cubic Y2O3 in Ia-3, vacancy of Y, charge 0, spin 1/2, on the Y site with 6 O at a mean 2.28 Å, about C2 symmetry, nucleus: O with 4 Y at 2.29 to 2.31 Å, 2.87 Å from the atom with the most spin, mean of 2 alike by DD-PBE0 on HSE06 geometries -> ¹⁷O hyperfine coupling (A_xx + A_yy + A_zz)/3 -3.26 MHz, anisotropic part b of the ¹⁷O hyperfine interaction (A∥ = a_iso + 2b) -2.99 MHz, ¹⁷O quadrupole coupling constant 0.92 MHz, atomic spin population (Voronoi partitioning) 0.016 electrons
AlN, palladium replacing aluminum, neutral, 3 unpaired electrons, 1e20 defects/cm³ by PBEsol (partly with r2SCAN force constants) + T-matrix and Boltzmann transport (remark: the same calculation in r2SCAN missed its lab check; leaves out scattering by the defect's spin or reorientation) -> average rate of phonon scattering by defects at 2 THz from bond-stiffness changes alone 0.39 ns⁻¹, average rate of phonon scattering by defects at 3 THz from bond-stiffness changes alone 2.5 ns⁻¹, average rate of phonon scattering by defects at 4 THz from bond-stiffness changes alone 15 ns⁻¹, average rate of phonon scattering by defects at 6 THz from bond-stiffness changes alone 150 ns⁻¹, average rate of phonon scattering by defects at 8 THz from bond-stiffness changes alone 92 ns⁻¹, average rate of phonon scattering by defects at 12 THz from bond-stiffness changes alone 69 ns⁻¹